Task: estimate the GGA-PBEsol result for Hf₂N₆NbVZr₂ (space group P3m1, trigonal) (1/1 superlattice) (remark: not the ground state).
Answer: DOS within ~0.4 eV of EF 0.456 states/eV per atom and largest on-site spin moment 0.071 μB

Task: estimate the GGA-PBEsol result for HfSSe (space group P6₃mc, hexagonal).
Answer: DOS within ~0.4 eV of EF 0.219 states/eV per atom

Q: What does PET-OMat-S (machine-learned potential) give for WCo2Al (space group P4/mmm)?
A: The E_f is -0.1 eV per atom.

Task: estimate the GGA-PBEsol result for Mo₂TaTi₂V (space group Imm2, orthorhombic) (1/1 superlattice).
Answer: mass density 8.991 g/cc, average nearest-neighbor distance 2.687 Å, unit-cell parameter a 5.029 Å, unit cell dimension b 5.277 Å, unit cell dimension c 7.232 Å and Ta–neighbour distance averaged over the 16 closest atoms 3.047 Å

Task: estimate the WC result for Fe₆NiPt (space group P4/mmm, tetragonal) (1/1 superlattice).
Answer: DOS within ~0.4 eV of EF 1.056 states/eV per atom, spin polarisation near the Fermi level -41.89 % and largest on-site spin moment 2.696 μB

Q: What does HSE06@PBE give for an atomically thin sheet of lead chloride (two stacked monolayers, same orientation, chlorine above deeper-lying chlorine)?
A: The VBM depth below vacuum is 7.9 eV.

Task: estimate the GGA-PBE result for CNbTa (space group P3m1, trigonal).
Answer: unit-cell parameter a 3.128 Å, unit cell dimension c 4.972 Å, mass density 11.27 g/cc, average nearest-neighbor distance 2.195 Å and Nb–neighbour distance averaged over the 3 closest atoms 2.198 Å

Q: What does GGA-PBE give for PS₂SbTa₂ (space group Cm, monoclinic)?
A: The unit-cell parameter a is 8.849 Å, the unit cell dimension b is 3.300 Å, the unit cell dimension c is 8.108 Å, the mass density is 8.190 g/cc, the average nearest-neighbor distance is 2.516 Å and the β angle of the conventional unit cell is 97.56 °.